Simulation summary

compound; space group; system; functional; remark; result
rhombohedral LaAlO3; R-3c; Bi on Al's site, net spin 1 μB at charge +1 and 0 μB at charge 0; HSE06; "one charge is never the lowest (negative U); such energies were too low in their lab check"; "vertical luminescence energy for conduction-band electron capture, initial defect charge +1 1.45 eV; vertical optical transition energy for electron ionization at q = 0 3.86 eV; photon energy of vertical emission on hole capture at charge 0, if radiative 1.61 eV; optical ionization energy (vertical) for hole detrapping from charge +1 4.02 eV"
c-BN; -; Ni_B, net spin 3 μB at charge 0 and 2 μB at charge -1; r2SCAN; such energies were too low in their lab check; "vertical luminescence energy for conduction-band electron capture, initial defect charge 0 2.13 eV; vertical optical transition energy for electron ionization at q = -1 3.00 eV; photon energy of vertical emission on hole capture at charge -1, if radiative 2.00 eV; optical ionization energy (vertical) for hole detrapping from charge 0 2.86 eV"
zinc blende ZnSe; -; Fe_Zn, net spin 5 μB at charge +1 and 4 μB at charge 0; HISS; such values missed their lab check; "vertical luminescence energy for conduction-band electron capture, initial defect charge +1 2.46 eV; optical ionization energy (vertical) for hole detrapping from charge +1 0.40 eV"
wurtzite GaN; -; V_N-Fe_Ga associate, net spin 5 μB at charge +1 and 4 μB at charge 0; HISS; such values missed their lab check; "vertical luminescence energy for conduction-band electron capture, initial defect charge +1 1.86 eV; vertical optical transition energy for electron ionization at q = 0 2.98 eV; photon energy of vertical emission on hole capture at charge 0, if radiative 1.08 eV; optical ionization energy (vertical) for hole detrapping from charge +1 2.20 eV"
hexagonal La2O3; P-3m1; Sb_La, net spin 0 μB at charge +2 and 1 μB at charge +1, in a metastable form at charge +2; HISS; "one charge is never the lowest (negative U); such values missed their lab check"; "vertical luminescence energy for conduction-band electron capture, initial defect charge +2 1.48 eV; vertical optical transition energy for electron ionization at q = +1 4.95 eV"
HfZrO4; Pc; V_O-Y_Zr associate, on the O site with 1 Hf + 2 Zr neighbours at a mean 2.11 Å, net spin 1 μB at charge -2 and 0 μB at charge -3; HSE06; "one charge is never the lowest (negative U); the pair isn't bound at some charges; the host also self-traps holes; such energies were too low in their lab check"; photon energy of vertical emission on hole capture at charge -3, if radiative 4.33 eV
diamond (C); -; V_C-Sn_C associate, net spin 1 μB at charge -1 and 0 μB at charge -2; r2SCAN; such energies were too low in their lab check; "vertical luminescence energy for conduction-band electron capture, initial defect charge -1 1.62 eV; vertical optical transition energy for electron ionization at q = -2 1.66 eV; photon energy of vertical emission on hole capture at charge -2, if radiative 2.70 eV; optical ionization energy (vertical) for hole detrapping from charge -1 2.74 eV"
zinc blende SiGe; -; V_Si-P_Ge associate, an ordered alloy, net spin 0 μB at charge +1 and 1 μB at charge 0; DD-r²SCAN; such values missed their lab check; "vertical luminescence energy for conduction-band electron capture, initial defect charge +1 0.93 eV; optical ionization energy (vertical) for hole detrapping from charge +1 0.17 eV"
wurtzite AlN; P63mc; Re on Al's site, net spin 0 μB at charge 0 and 1 μB at charge -1, in a metastable form at charge -1; DD-r²SCAN; such values missed their lab check; "vertical luminescence energy for conduction-band electron capture, initial defect charge 0 0.81 eV; vertical optical transition energy for electron ionization at q = -1 2.37 eV; photon energy of vertical emission on hole capture at charge -1, if radiative 4.28 eV; optical ionization energy (vertical) for hole detrapping from charge 0 5.84 eV"
α-quartz SiO2; P3221; Zr_Si-As_Si associate, net spin 0 μB at charge +1 and 1 μB at charge 0; DD-r²SCAN; "one charge is never the lowest (negative U); such values missed their lab check"; "vertical luminescence energy for conduction-band electron capture, initial defect charge +1 1.33 eV; vertical optical transition energy for electron ionization at q = 0 7.87 eV; photon energy of vertical emission on hole capture at charge 0, if radiative 2.71 eV; optical ionization energy (vertical) for hole detrapping from charge +1 9.26 eV"
corundum (Al2O3); -; Ta_Al, net spin 1 μB at charge +1 and 2 μB at charge 0; HSE06; such energies were too low in their lab check; "vertical luminescence energy for conduction-band electron capture, initial defect charge +1 1.42 eV; vertical optical transition energy for electron ionization at q = 0 3.75 eV; photon energy of vertical emission on hole capture at charge 0, if radiative 4.36 eV; optical ionization energy (vertical) for hole detrapping from charge +1 6.70 eV"
monoclinic HfO2; P21/c; W_i, net spin 0 μB at charge +2 and 1 μB at charge +1; DD-r²SCAN; "a lower electronic state was found; the host also self-traps holes; such values missed their lab check"; "photon energy of vertical emission on hole capture at charge +1, if radiative 3.01 eV; optical ionization energy (vertical) for hole detrapping from charge +2 5.78 eV"
diamond cubic Si; -; Sn_Si-Ga_Si associate, net spin 1 μB at charge 0 and 0 μB at charge -1; HSE06; "the pair isn't bound at some charges; such energies were too low in their lab check"; "vertical luminescence energy for conduction-band electron capture, initial defect charge 0 0.78 eV; optical ionization energy (vertical) for hole detrapping from charge 0 0.36 eV"
anatase TiO2; I41/amd; Cr_Ti, net spin 1 μB at charge +3 and 2 μB at charge +2; DD-r²SCAN; "the same atoms are lower as another defect; the spin is unsure; such values missed their lab check"; vertical luminescence energy for conduction-band electron capture, initial defect charge +3 2.04 eV
β-Si3N4; -; Hf_Si-C_Si associate, net spin 1 μB at charge +1 and 0 μB at charge 0, in a metastable form at charge +1; HSE06; such energies were too low in their lab check; "vertical luminescence energy for conduction-band electron capture, initial defect charge +1 4.68 eV; optical ionization energy (vertical) for hole detrapping from charge +1 1.09 eV"
zinc-blende GaAs; F-43m; vacancy of Ga next to interstitial H, net spin 1 μB at charge -1 and 0 μB at charge -2; HSE06; such energies were too low in their lab check; "vertical luminescence energy for conduction-band electron capture, initial defect charge -1 0.75 eV; vertical optical transition energy for electron ionization at q = -2 1.01 eV; photon energy of vertical emission on hole capture at charge -2, if radiative 0.34 eV; optical ionization energy (vertical) for hole detrapping from charge -1 0.60 eV"
m-ZrO2; -; Pt_Zr, net spin 1 μB at charge -1 and 0 μB at charge -2, in a metastable form at charge -2; HSE06; "one charge is never the lowest (negative U); such energies were too low in their lab check"; "vertical luminescence energy for conduction-band electron capture, initial defect charge -1 0.35 eV; vertical optical transition energy for electron ionization at q = -2 2.75 eV"
cubic Y2O3; Ia-3; Cu_Y, on the Y site with 6 O neighbours at a mean 2.28 Å, net spin 1 μB at charge -1 and 0 μB at charge -2; r2SCAN; "it has rearranged away from the named sites; such energies were too low in their lab check"; "vertical luminescence energy for conduction-band electron capture, initial defect charge -1 0.52 eV; vertical optical transition energy for electron ionization at q = -2 3.42 eV"
tetragonal GeO2; -; Ni_Ge, net spin 0 μB at charge 0 and 1 μB at charge -1; HISS; such values missed their lab check; "vertical luminescence energy for conduction-band electron capture, initial defect charge 0 2.54 eV; vertical optical transition energy for electron ionization at q = -1 4.69 eV; photon energy of vertical emission on hole capture at charge -1, if radiative 0.35 eV; optical ionization energy (vertical) for hole detrapping from charge 0 2.50 eV"
zinc blende CdTe; F-43m; Os_Cd, net spin 1 μB at charge +1 and 2 μB at charge 0; DD-r²SCAN; "the spin is unsure; such values missed their lab check"; "vertical luminescence energy for conduction-band electron capture, initial defect charge +1 0.56 eV; vertical optical transition energy for electron ionization at q = 0 1.08 eV; photon energy of vertical emission on hole capture at charge 0, if radiative 0.72 eV; optical ionization energy (vertical) for hole detrapping from charge +1 1.24 eV"
zinc-blende GaP; F-43m; Cl on P's site, net spin 1 μB at charge +1 and 0 μB at charge 0; r2SCAN; "one charge is never the lowest (negative U); such energies were too low in their lab check"; "vertical luminescence energy for conduction-band electron capture, initial defect charge +1 0.19 eV; optical ionization energy (vertical) for hole detrapping from charge +1 1.66 eV"
4H-SiC; -; Si_C-Al_Si associate, on the quasi-cubic site of C and the quasi-cubic site of Si, net spin 0 μB at charge +1 and 1 μB at charge 0; r2SCAN; such energies were too low in their lab check; "vertical luminescence energy for conduction-band electron capture, initial defect charge +1 1.79 eV; vertical optical transition energy for electron ionization at q = 0 2.59 eV; optical ionization energy (vertical) for hole detrapping from charge +1 0.81 eV"
rock salt MgO; -; Tc_Mg, net spin 2 μB at charge +3 and 3 μB at charge +2; r2SCAN; "one charge would lose its carrier to a band; such energies were too low in their lab check"; "vertical luminescence energy for conduction-band electron capture, initial defect charge +3 5.06 eV; optical ionization energy (vertical) for hole detrapping from charge +3 0.63 eV"
antiferrodistortive SrTiO3; -; V_Ti, net spin 0 μB at charge 0 and 1 μB at charge -1, in a metastable form at charge 0; HSE06; "a lower electronic state was found; one charge is never the lowest (negative U); one charge would lose its carrier to a band; depends on the cell's size; may include a distortion of the host itself; such energies were too low in their lab check"; "vertical luminescence energy for conduction-band electron capture, initial defect charge 0 2.10 eV; optical ionization energy (vertical) for hole detrapping from charge 0 1.25 eV"
alpha-Ge; -; V_Ge-S_Ge associate, net spin 0 μB at charge 0 and 1 μB at charge -1; DD-r²SCAN; "the spin is unsure; depends on the cell's size; such values missed their lab check"; "vertical luminescence energy for conduction-band electron capture, initial defect charge 0 0.43 eV; vertical optical transition energy for electron ionization at q = -1 0.51 eV; photon energy of vertical emission on hole capture at charge -1, if radiative 0.19 eV; optical ionization energy (vertical) for hole detrapping from charge 0 0.27 eV"
HfSiO4; I41/amd; Ni_Hf, net spin 3 μB at charge +1 and 2 μB at charge 0; r2SCAN; "the spin is unsure; such energies were too low in their lab check"; "vertical luminescence energy for conduction-band electron capture, initial defect charge +1 4.59 eV; optical ionization energy (vertical) for hole detrapping from charge +1 1.41 eV"
β-Ga2O3; C2/m; V_O-S_O associate, on the O site with 3 Ga neighbours at a mean 1.91 Å and the O site with 4 Ga neighbours at a mean 2.01 Å, net spin 0 μB at charge +2 and 1 μB at charge +1, in a metastable form at charge +1; HISS; "one charge is never the lowest (negative U); the host also self-traps holes; such values missed their lab check"; photon energy of vertical emission on hole capture at charge +1, if radiative 3.59 eV
rutile SnO2; -; Ru_Sn, net spin 3 μB at charge +1 and 2 μB at charge 0; HSE06; such energies were too low in their lab check; "vertical luminescence energy for conduction-band electron capture, initial defect charge +1 0.81 eV; vertical optical transition energy for electron ionization at q = 0 2.18 eV; photon energy of vertical emission on hole capture at charge 0, if radiative 0.68 eV; optical ionization energy (vertical) for hole detrapping from charge +1 2.05 eV"